We ran DFT-PBEsol on Ga₃ScO₆ (space group R3̄) and found that its hole mass (harmonic mean over directions) is 2.027 m_e and its energy relative to the R3 order with 50% unlike pairs is -3.659 meV/atom.
We ran MS2 on Li2TaNbO6 (space group C2) and found that its hole mass (harmonic mean over directions) is 1.587 m_e.
We ran DFT-PBE on ordered Hf₀.₅Zr₀.₅GeO₄ (space group I4̄) (+2% biaxial strain parallel to (001)) (remark: doubtful) and found that its hole mass (harmonic mean over directions) is 0.934 m_e and its energy relative to the unstrained cell is 11.01 meV/atom.
We ran DFT-PBE on BaSnN₂C₂S₂Cl₂ (space group Pm) (+1.6% biaxial (001) strain at constant perpendicular cell length) (remark: doubtful) and found that its hole mass (harmonic mean over directions) is 1.107 m_e.